Experimentally, Nb2O5 (phase not stated) has an electron affinity of 4.25 eV. When a 2D sheet of monoclinic diniobium pentoxide (#11) (2-layer stack) is calculated with PBE+D3(BJ), the electron affinity χ is 6.48 eV.
When a 2D sheet of monoclinic ZrSSe (#12) (1L) is calculated with r2SCAN+D3(BJ) (remark: doubtful: the k-points may have missed a band edge, or a crossing of bands), the effective mass of electrons is 0.47 mₑ.
We ran PBE+D3(BJ) on monoclinic Sb8Te5S7 (#6) and found that its hole effective mass (harmonic mean over directions) is 0.437 mₑ.
As measured, Hf2CSn (P63/mmc) has a = 3.3, c = 14.4 Å. When Hf2CSn MAX phase (#194) is calculated with r2SCAN meta-GGA, the unit-cell parameter a is 3.331 Å and the c-axis lattice parameter is 14.37 Å.
We ran GGA-PBE on the point defect W_Mo in WC-type molybdenum mononitride (#187) (25% W doping) and found that its mean density of states in a window of roughly ±0.4 eV centred on E_F is 0.563 states/eV per atom.
When 1T-platinum(IV) selenide is calculated with GGA-PBE, the mean density of states in a window of roughly ±0.2 eV centred on E_F is 0.228 states/eV per atom.
We ran PBE+D3(BJ) on monoclinic NbSn2S4Se2 (#8) and found that its calculated E_gap is 0.00 eV.
We ran Stillinger-Weber (force field) on Cd3Zn3Se3TeS2 (Cm) and found that its Hill-averaged shear modulus G_H is 33.14 GPa, its Hill Young's modulus E_H is 85.12 GPa, its frequency of the highest optical mode at Γ in the computed cell is 418.6 cm^-1 and its ΔE_mix vs. R3m CdZnSeTe and R3m CdZnSeS is -1.441 meV/atom.
We ran PET-OMAD-S (machine-learned potential) on orthorhombic Cs2PbSnBr5Cl (#38) and found that its frequency of the highest optical mode at Γ in the computed cell is 198.4 cm^-1.
When orthorhombic TaNbTi6Si8 (#69) is calculated with revPBE, the mean density of states in a window of roughly ±0.4 eV centred on E_F is 0.612 states/eV per atom and the ΔE_mix vs. Pmmm NbTi3Si4 and Pmmm TaTi3Si4 is 0.072 meV/atom.
We ran GGA-PBEsol on tetragonal niobium monoarsenide(110) surface (#109) (t_film = 7.3 Å) and found that its surface energy per unit area is 2.18 J m⁻².
When monoclinic Ca5ZnO6 (#10) is calculated with MACE-MPA-0 (machine-learned potential), the average volume per atom is 13.4 Å3/atom.